[PBEsol at r2SCAN's lattice] β-Ga2O3 in No. 12, complex of substitutional Sn on the Ga site and substitutional C on the O site, charge -1, at a 4-fold site of O and a 6-fold site of Ga, C1 symmetry: mean separation of the defect's carbon atom from 2 neighbouring gallium atoms = 1.904 Å
[PBE0-D3(BJ)] gas-phase reaction GeH3(iPr) → GeH2 + C3H8 (remark: the same calculation in ωB97M-V missed its lab check): single-step barrier height in enthalpy at 298 K = 237.8 kJ mol⁻¹, activation entropy ΔS‡ at T = 298 K and p = 1 bar for a single step = 9 J/(mol K)
[r2SCAN-D4//ωB97X-D3(BJ)] gas-phase dissociative ionization e⁻ + WOCl4(NHMe2) → WOCl3(NHMe2) + Cl⁺ + 2 e⁻ (remark: not checked against measurements): thermodynamic threshold energy at 0 K = 15.60 eV
[ωB97M-V//r2SCAN+rVV10] HCl adsorbed on Si-CH3-terminated a-SiO2 (4.1 Si-CH3 nm⁻²), coverage 0.69 per nm², intact (remark: not checked against measurements; one small patch, and a learned potential made the glass): Ead (negative values indicate attraction to the surface) = -0.36 eV